DFT results

r2SCAN+rVV10 gives AlN (wurtzite), Zn content 25% and Ta content 12.5% of cation sites (zero external stress, random alloy modelled by one Al30Zn12Ta6N48 SQS) (remark: this method missed its lab check) a high-frequency relative permittivity ε∞ perpendicular to c of 5.18 and an ε∞,∥ of 5.59. ωB97M-V/SMD//B3LYP-D4 with 12 explicit outer waters predicts that aqueous [Cu(SO4)(OH)(H2O)4]⁻ (octahedral, doublet, ligand bound by 1 sulfuryl O; ligand, in any protonation state: sulfate) has a combined IAO charge of all outer-sphere H2O molecules of -0.20 e. PBE0-D3(BJ)/SMD//B3LYP-D4 with no outer waters predicts that the binding of C3H5NO2S²⁻ to [Ga(H2O)6]³⁺ in water to give [Ga(C3H5NO2S)(H2O)3]⁺ and 3 H2O (ligand, in any protonation state: L-cysteinate) (remark: the same calculation in ωB97M-V/SMD missed its lab check; the method's mean absolute error on like measurements is 8.8 log units) has a lg K for complex formation at 25 °C of 43.4. DFT-r2SCAN predicts that a Zn atom (bonded to 5 O at 2.01 to 2.14 Å) in amorphous phase of In-Ga-Zn-O with 5:1:3 cation stoichiometry (melt-quench model no. 2, without defects) (remark: such values missed their lab check; a learned potential made the glass) has a C_Q(⁶⁷Zn) of 15.8 MHz and an EFG asymmetry parameter η of 0.64. rev-vdW-DF2 predicts that H2O adsorbed on Mo(110) precovered with 10.7 O per nm² (1.12 nm² cell) (remark: the layer rearranges into a lower form than its reference) has a q_Bader(ads) of 0.07 e, a ΔΦ_ads of -0.79 eV and an upper end of the adsorbate's harmonic vibrational spectrum of 3611 cm-1. r2SCAN+rVV10 predicts that AlEt3 adsorbed on bare W(110) (coverage 0.88 per nm², reacted: split into AlC2H5 (on W) and 2 × C2H5 (on W), 2 Al-C bonds opened) (remark: this method missed its lab check; counts from the monomer, though the vapour can be largely dimers; other products may be lower) has an E_ads for reactive adsorption from the gas phase (negative if exothermic) of -4.15 eV. optB88-vdW//rev-vdW-DF2 predicts that cyclo[CCCHCHCHCH](ads) → cyclo[CCCCHCHCH](ads) + H(ads) over Al-terminated Al3Ti (110) (remark: not checked against measurements) has an energy of reaction with all species adsorbed separately of 0.65 eV. PBEsol ΔSCF on r2SCAN+rVV10 geometries gives an O atom (bonded to C and Si, and to Hf of the surface) of intact adsorbed (3-aminopropyl)triethoxysilane on hydroxylated m-HfO2(-111) slab with 2.3 singly coordinated and 2.3 bridge-bonded OH groups per nm² of surface (areal coverage of 0.76 per square nanometer) (remark: not checked against measurements; partly dissociated, with a bond stretched by over 18%; a bond of the surface opens) a core-level O 1s binding-energy shift (relative to O bonded to C and Si in gaseous APTES) of -0.93 eV. RPBE//rev-vdW-DF2 gives the decomposition of surface-bound CCH2CHC to surface-bound CCHCHC and hydrogen adatom on Rh(211) an intrinsic activation energy of the surface step, from the adsorbed reactant of 0.75 eV. HSE06 on r2SCAN geometries predicts that an In atom (bonded to 5 O at 2.05 to 2.31 Å) (the lower in coupling of 2 such) in amorphous In-Ga-Zn oxide (In:Ga:Zn = 3:1:1) (defect-free, quenched sample 2) (remark: such values missed their lab check, which had only other elements; a learned potential made the glass) has a ¹¹⁵In NMR quadrupolar coupling parameter C_Q of -266 MHz. one-shot HSE06 on r2SCAN+rVV10 orbitals and geometries gives a freestanding (111)-oriented Hf0.5Zr0.5O2 thin film 5 cation layers thick, cut from the ferroelectric orthorhombic Pca2_1 phase (polar direction c, Hf/Zr/Hf/Zr plane sequence, per 45 Å² cell the positive face gains 1 F⁻ and the negative face has as many O replaced with F) (remark: not checked against measurements; the k-mesh can miss a band edge) an ionization potential of the positively poled surface of 8.18 eV, an ionization energy (IE) at the face with negative polarization charge of 7.69 eV, an EA (positive polar face) of 2.64 eV, an electron affinity of the negative polar surface of 2.15 eV and a calculated bandgap (counting any surface states) of 5.5 eV. r2SCAN+rVV10 predicts that (La,Y):HfO2, tetragonal P42/nmc, 6.25% La plus 6.25% Y cation-site substitution with compensating vacancies on 3.12% of O sites (zero external stress, random alloy modelled by one Hf28La2Y2O62 SQS) (remark: not checked against measurements; the tetragonal cell is distorted, and is tetragonal only on average) has an isotropic aggregate bulk modulus, (KV + KR)/2 of 200 GPa and a Hill average of the shear modulus, μH of 75 GPa. r2SCAN+rVV10 + harmonic transition-state theory on rescaled r2SCAN geometries and vibrations predicts that O hopping between interstitial positions in iridium monosilicide (IrSi) (space group Pnma) (along [010], the fastest diffusion direction) (remark: not checked against measurements; one hop wasn't confirmed by a DFT saddle, so a barrier may be higher; most of the impurity would be trapped at vacancies, so a measured diffusivity would be lower) has a common logarithm of the diffusion constant in m² s⁻¹ at 100 °C of -10.8, a common logarithm of the diffusion constant in m² s⁻¹ at 400 °C of -9.1, a common logarithm of the diffusion constant in m² s⁻¹ at 800 °C of -8.3, a diffusion activation energy Q (from the slope of the Arrhenius plot at 400 °C) of 0.29 eV and a common logarithm of the diffusion frequency factor D₀ in m²/s at 400 °C of -7.0. LAK on r2SCAN geometries predicts that an O atom (bonded to 4 In; 3.56 Å from the defect) at an O vacancy (charge +2; the missing O was bonded to 3 In and 1 Zn; nearest metals In at 2.3 Å, In at 2.4 Å, In at 2.4 Å, Zn at 2.7 Å and Ga at 3.6 Å) in amorphous In-Ga-Zn oxide (In:Ga:Zn = 4:1:1) (remark: such values missed their lab check; a learned potential made the glass; includes a lasting rearrangement of the glass) has a nuclear quadrupole coupling constant C_Q of ¹⁷O of -0.68 MHz. harmonic transition-state theory on optB88-vdW//rev-vdW-DF2 predicts that the reaction CH3NH* → CH3* + NH* on Al/Sc-terminated Al3Sc(111) (remark: the same calculation in rev-vdW-DF2 missed its lab check on barriers) has a log10(kf/s⁻¹) at 200 °C of 1.0, a log10(kf/s⁻¹) at 300 °C of 3.2, a log10(kf/s⁻¹) at 400 °C of 4.8 and a log10(k_rev/s⁻¹) at 300 °C, per site at unit coverages of -6.0. PBE0-D3(BJ)/SMD//B3LYP-D4 predicts that the cleavage of the Si–Si bond in the Si cluster model Si(SiH3)2F-SiH3 by aqueous F⁻ (plus 3 explicit H2O, etchant conc. 1 M, proceeding associatively) (remark: this method missed its lab check) has an activation free energy at 25 °C (largest rise from the reactants or any earlier minimum) of 83.8 kJ/mol and a lg(k/s⁻¹) per bond from Eyring theory at 25 °C and c(etchant) = 1 mol/L of -1.9. rev-vdW-DF2 predicts that an ordered monolayer of the phosphonic acid C18H39O3P (R-PO(OH)2 → RPO3H* + H*, R = octadecyl, H* on a surface anion) on bare (0001) surface of α-Al2O3 (packing density 3.41 molecules/nm², 2 per supercell) (remark: not checked against measurements; protons moved, so the layer isn't quite the equation's product; includes a rearrangement of the surface) has an energy of reaction per attached molecule starting from the unfunctionalised substrate and the gas (negative if downhill) of -4.96 eV and a grafting energy per unit area from the vapour onto the ungrafted surface (negative = favourable) of -16.9 eV/nm². r2SCAN-D4//ωB97X-D3(BJ) predicts that gas-phase TiOCl2 fragmenting into TiCl2 and atomic oxygen (remark: not checked against measurements) has a ΔE_diss(0 K) of 6.85 eV. ωB97M-V//r2SCAN+rVV10 predicts that the reaction SiH4(g) + Cl* → H* + SiH3Cl(g) (exchange with a surface group; the two bonds swap partners) at a surface Ge atom next to Si on Cl-covered Si(001)-2×1 (2.36 nm² cell) (remark: not checked against measurements; includes a rearrangement after desorption; other bonds change too) has an effective energy barrier including the desorption step (largest climb from any state to any later state) of 1.36 eV. HSE06+D3(BJ)//r2SCAN+rVV10 gives Al_2 on clean GaN(10-10) (lowest-energy structure found, unreacted with the surface) (remark: the same calculation in r2SCAN+rVV10 missed its lab check) an Eb/n relative to isolated adatoms (positive = attractive) of 0.33 eV, an adatom detachment energy (one atom, final state an isolated adatom) of 0.66 eV and an Eb/n relative to isolated gas-phase atoms (positive = bound) of 3.37 eV. r2SCAN molecular dynamics predicts that one impact of a neutral 35 eV Ar atom on clean Si(100) surface with the p(2×2) buckled-dimer reconstruction (at normal incidence, aiming point 0.1 Å from the highest Si atom, line of incidence 0.10 Å from surface Si and 1.82 Å from Si at a depth of 1.4 Å, substrate at 0 K) (remark: one trajectory, not a mean) has a maximum depth d_max of Ar below the topmost host atom (negative above it) of 0.31 Å, a minimum projectile–Si separation during the impact of 1.44 Å and a maximum recoil energy of any Si target atom of 28.23 eV. RPBE on rescaled r2SCAN geometries gives interstitial H in IrAl (space group Pm-3m) (under 1 bar of H2, if no compound forms) (remark: not checked against measurements; the real crystal is probably full of vacancies, unlike this ideal one) a log10 of the equilibrium concentration of dissolved H in atoms per host atom at 100 °C of -25.3, a log10 of the equilibrium concentration of dissolved H in atoms per host atom at 400 °C of -15.5 and a log10 of the equilibrium concentration of dissolved H in atoms per host atom at 800 °C of -10.9. DFT-PBEsol predicts that wurtzite AlN with Li on 4.17% of the cation sites and V on 4.17% of the cation sites (stress-free, one quasi-random Al44Li2V2N48 cell) has a piezoelectrically stiffened longitudinal sound velocity along the c axis of 10.23 km/s. r2SCAN-D4/SMD//B3LYP-D4 with no outer waters predicts that the aqueous conversion of [RuO3(OH)2]²⁻ (trigonal bipyramidal, triplet) to [RuO3(OH)2]²⁻ (trigonal bipyramidal, singlet) (remark: not checked against measurements) has a Gibbs energy change under standard-state conditions at 25 °C of 63.6 kJ/mol. LC-ωPBE-D3(BJ)/SMD//B3LYP-D4 with no outer waters and a literature proton hydration energy gives the aqueous equilibrium [Ru(HSO4)(H2O)5]²⁺ ⇌ [Ru(SO4)(H2O)5]⁺ + H⁺ (ligand, in any protonation state: sulfate) (remark: the same calculation in ωB97M-V/SMD missed its lab check; the method's mean absolute error on like measurements is 4.1 log units) a pKa (25 °C) of -9.2. PBEsol + Boltzmann transport with a constant mean free path predicts that BaPdSi3 (space group I4mm) (at the r2SCAN equilibrium geometry) (remark: the same calculation in r2SCAN missed its lab check) has an ordinary RH at 295 K (H ∥ a, low-field limit, negative if electron-like) of 0.248 ×10⁻¹⁰ m³/C, a RH (ordinary, B → 0, B ∥ c, T = 295 K, negative if electron-like) of 1.17 ×10⁻¹⁰ m³/C and an orientationally averaged weak-field ordinary Hall coefficient at 295 K of 0.556 ×10⁻¹⁰ m³/C. rev-vdW-DF2//r2SCAN+rVV10 gives the ligand transfer F* + AlCl(CH3)2 → CH3* + AlFCl(CH3), which hands CH3 to the added Al atom (originally bonded to 5 F; already with 2 CH3 in place of as many F) on α-AlF3(01-12) decorated with a single added AlF3 unit (1.92 nm² surface cell) (remark: r2SCAN+rVV10 missed its lab check on barriers; a higher saddle may lie on the way; other bonds change too) a reverse activation energy from the adsorbed products of 1.28 eV and an overall activation barrier including product desorption (maximum energy increase from any state to a subsequent one) of 2.06 eV. DFT-PBEsol predicts that Hf0.5Zr0.5O2:Al (Pca2₁, 6.25% cation-site substitution, 1.56% of O sites vacant for charge balance) ((111) thin film, in-plane biaxial strain -1%, one Hf15Zr15Al2O63 quasirandom supercell, homogeneous ferroelectric switching along the Pbcm path in which O²⁻ penetrates the cation planes) (remark: not checked against measurements) has a polarisation switching barrier of 134.3 meV per formula unit, an E_reversed − E_initial (dopants fixed in place) of 8.8 meV per formula unit and a c-axis spontaneous polarization, half the polarization change on switching of 71.3 μC cm⁻². transition-state theory on optB88-vdW//r2SCAN+rVV10 gives MoO2Cl2 adsorbed on a full inhibitor layer of acetylacetone (enol) (bound by Hacac → C5H7O2* + ½ H2; 2.7 per nm²), less one molecule per cell, on bare Cu(111) (1.48 nm² cell, gas at 10 Pa) (remark: not checked against measurements; with estimated vibrations) a log10 of the equilibrium fractional coverage by the intact molecule at 400 °C, ignoring reactions of -2.6. LDA on r2SCAN+rVV10 geometries gives ferroelectric orthorhombic (Pca2_1) ZrO2(111) sandwiched between short-circuited Si-terminated CoSi2(111) electrodes (6 cation layers thick, fluorite-type CoSi2 strained to match the film, abrupt interfaces, single domain, polarization relative to cubic fluorite) (remark: the same calculation in r2SCAN+rVV10 missed its lab check; includes any change in the interface's bonding) a Φn(P away from electrode) − Φn(P toward electrode) of -0.11 eV. HSE06 on r2SCAN geometries predicts that an In atom (bonded to 6 O; to 5 O without the defect; 2.66 Å from the defect) at interstitial H (charge -1; as H on metal; nearest metals Ga at 1.7 Å, In at 2.0 Å, In at 2.7 Å, Ga at 3.0 Å and In at 3.6 Å) in amorphous InGaO_x (In/Ga = 1/1) (remark: such values missed their lab check, which had only other elements; a learned potential made the glass; usually not the lowest form at this charge) has a ¹¹⁵In NMR quadrupolar coupling parameter C_Q of -189 MHz. r2SCAN-D4//PBE0-D3(BJ) predicts that the gas-phase reaction W(OEt)6 → W(OEt)5 + OEt (remark: not checked against measurements) has a bond dissociation enthalpy (BDE) at 298 K of 324.8 kJ/mol.